An isolated sheet of NiSe6V2 [C2/m] (1 layer) was studied in rVV10, where its mean density of states in a window of roughly ±0.2 eV centred on E_F equals 0.329 states/eV per atom.
Within r2SCAN, the (001) surface of BaIn [Cmcm] (11.0 Å film) is found to have a mean density of states in a window of roughly ±0.2 eV centred on E_F of 0.908 states/eV per atom.
A thin (110)-oriented layer of CuIrTi4 (about 8 Å thick) was studied in vdW-DF, where its mean density of states in a window of roughly ±0.2 eV centred on E_F equals 1.079 states/eV per atom.
the Ag3Al2Ga (010) surface [Pmmn] (4.4 Å film) was studied in LDA, where its mean density of states in a window of roughly ±0.2 eV centred on E_F equals 0.463 states/eV per atom.
Within HSE12s, the (11-20) surface of Ti [R-3m] (5.8 Å film) is found to have a mean density of states in a window of roughly ±0.2 eV centred on E_F of 0.619 states/eV per atom.
the Zn3Zr2 (100) surface [Fdd2] (6.9 Å film) was studied in optPBE-vdW, where its mean density of states in a window of roughly ±0.2 eV centred on E_F equals 1.142 states/eV per atom.
The (110) surface of TiV2Cr [P4/mmm] (4.1 Å film) was studied in r2SCAN, where its mean density of states in a window of roughly ±0.2 eV centred on E_F equals 1.328 states/eV per atom.
A thin (10-10)-oriented layer of NTi2Zn (about 13 Å thick, with Cr for the outermost Ti) was studied in HSE06, where its mean density of states in a window of roughly ±0.2 eV centred on E_F equals 0.329 states/eV per atom, its spin polarisation of the electronic states near the Fermi level equals 19.70 % and its largest atomic spin magnetic moment equals 2.908 Bohr magnetons.
Within BLYP, the Al5Co2Cu2Ir (010) surface [C2/m] (8.0 Å film) is found to have a mean density of states in a window of roughly ±0.2 eV centred on E_F of 0.571 states/eV per atom.
AuCu3Pd2 [P4/mmm] was studied in HSE12s, where its mean density of states in a window of roughly ±0.2 eV centred on E_F equals 0.174 states/eV per atom.
The (110) surface of Pd2ZnIn [Fm-3m] (11.1 Å film) was studied in LDA (remark: doubtful), where its mean density of states in a window of roughly ±0.2 eV centred on E_F equals 0.401 states/eV per atom.
Within LDA, the Ca2YZn3 (110) surface [P4/mmm] (5.0 Å film) is found to have a mean density of states in a window of roughly ±0.2 eV centred on E_F of 0.865 states/eV per atom.
The (001) surface of Ca2Ni [Cmcm] (9.9 Å film) was studied in HSE06, where its mean density of states in a window of roughly ±0.2 eV centred on E_F equals 0.535 states/eV per atom.
The (100) surface of Tb2Ni2Sn [P4/mbm] (3.6 Å film) was studied in r2SCAN, where its mean density of states in a window of roughly ±0.2 eV centred on E_F equals 1.330 states/eV per atom, its spin polarisation of the electronic states near the Fermi level equals -35.16 % and its largest atomic spin magnetic moment equals 5.947 Bohr magnetons.
The (010) surface of Fe2Hf3Si4 [C2/m] (5.8 Å film) was studied in HSEsol, where its mean density of states in a window of roughly ±0.2 eV centred on E_F equals 0.281 states/eV per atom, its spin polarisation of the electronic states near the Fermi level equals -4.63 % and its largest atomic spin magnetic moment equals 2.982 Bohr magnetons.
Within HSE06, F2TlV [R-3m] is found to have a mean density of states in a window of roughly ±0.2 eV centred on E_F of 0.159 states/eV per atom, a spin polarisation of the electronic states near the Fermi level of 0.98 % and a largest atomic spin magnetic moment of 2.457 Bohr magnetons.
the δ-Al3Pd2 (10-10) surface (18.2 Å film) was studied in PBEsol, where its mean density of states in a window of roughly ±0.2 eV centred on E_F equals 0.292 states/eV per atom.
Within HISS, Pd2Te3 [R-3c] is found to have a mean density of states in a window of roughly ±0.2 eV centred on E_F of 0.401 states/eV per atom.
A thin (110)-oriented layer of AuCuInY (about 10 Å thick, with Ag for the outermost Au) was studied in HSE06, where its mean density of states in a window of roughly ±0.2 eV centred on E_F equals 0.494 states/eV per atom.
Within r2SCAN, BaSi [Pnma] is found to have a mean density of states in a window of roughly ±0.2 eV centred on E_F of 0.203 states/eV per atom.
the Al12Co (001) surface [Im-3] (3.7 Å film) was studied in LDA (remark: doubtful: the k-mesh, or the interpolation on it, may be too coarse), where its mean density of states in a window of roughly ±0.2 eV centred on E_F equals 0.549 states/eV per atom.
Within r2SCAN, the (10-10) surface of Y3AgAl3Ge2 [P-62m] (6.0 Å film) is found to have a mean density of states in a window of roughly ±0.2 eV centred on E_F of 0.246 states/eV per atom.
Within r2SCAN+SOC, the Pt3W (100) surface [Pmmn] (9.1 Å film) is found to have a mean density of states in a window of roughly ±0.2 eV centred on E_F of 0.708 states/eV per atom.
the AlPdRhZn (110) surface [P4mm] (4.3 Å film) was studied in HSE06, where its mean density of states in a window of roughly ±0.2 eV centred on E_F equals 0.274 states/eV per atom.
Within HSE06, the Ge4NiPd2 (11-20) surface [R-3m] (9.6 Å film) is found to have a mean density of states in a window of roughly ±0.2 eV centred on E_F of 0.361 states/eV per atom.
the B2IrLaRu (100) surface [I-4m2] (3.9 Å film) was studied in SG4, where its mean density of states in a window of roughly ±0.2 eV centred on E_F equals 0.659 states/eV per atom.
Within PBEsol, the (100) surface of CaMg2Cu4 [I4/mcm] (7.7 Å film) (remark: doubtful) is found to have a mean density of states in a window of roughly ±0.2 eV centred on E_F of 0.353 states/eV per atom.
The (110) surface of MnAu8Cu2 [C2/m] (7.7 Å film) was studied in AM05, where its mean density of states in a window of roughly ±0.2 eV centred on E_F equals 0.360 states/eV per atom, its spin polarisation of the electronic states near the Fermi level equals -12.23 % and its largest atomic spin magnetic moment equals 4.078 Bohr magnetons.
ZrPd2Cu [Pmmn] was studied in LDA, where its mean density of states in a window of roughly ±0.2 eV centred on E_F equals 0.413 states/eV per atom.
Within HSE06, a thin (100)-oriented layer of Ni2SbZr2 (about 10 Å thick (on the ordered crystal's own axes), with Co for the outermost Ni) is found to have a mean density of states in a window of roughly ±0.2 eV centred on E_F of 0.532 states/eV per atom.
the AuCoSn4 (10-10) surface [R-3m] (7.7 Å film) was studied in r2SCAN, where its mean density of states in a window of roughly ±0.2 eV centred on E_F equals 0.567 states/eV per atom.
Within HSEsol, the GeY (100) surface [Pnma] (3.9 Å film) is found to have a mean density of states in a window of roughly ±0.2 eV centred on E_F of 0.840 states/eV per atom.